Computed values

HSE06 predicts that a Ga vacancy near the interface of amorphous SiO2 on amorphous InGaZnO4 (model 2) (d_int = 2.4 Å (in a-InGaZnO4, from interface #1)) (remark: one site in one model; a metastable level; the glass itself may hold the carrier; the defect moves or rebonds away from this site; includes a wider rearrangement of the stack; this method missed its lab check) has a (+1/0) charge transition level above the a-InGaZnO4 VBM of 2.00 eV, a (0/-1) charge transition level above the a-InGaZnO4 VBM of 1.77 eV and a (-1/-2) charge transition level above the a-InGaZnO4 VBM of 2.44 eV.

r2SCAN gives an O vacancy with added S near the interface of amorphous Al2O3 on amorphous InGaZnO4 (0.6 Å into the amorphous Al2O3 from interface 1) (remark: one site in one model; includes a wider rearrangement of the stack; its depth differs with its charge; the same calculation in HSE06 missed its lab check) a (+4/+2) charge transition level above the a-InGaZnO4 VBM of 0.84 eV.

TASK predicts that O vacancy near the amorphous HfO2/amorphous InGaZnO4 interface (d_int = 0.0 Å (in a-HfO2, from interface #1)) (remark: one site in one model; a metastable level in HSE06; includes a wider rearrangement of the stack; the same calculation in HSE06 missed its lab check) has a (+1/0) charge transition level above the a-InGaZnO4 VBM of 2.00 eV.